HSE06 hybrid DFT gives interstitial Ar in ZnTe in F-43m an Ar–Zn nearest-neighbour bond length for charge 0 of 2.76 Å.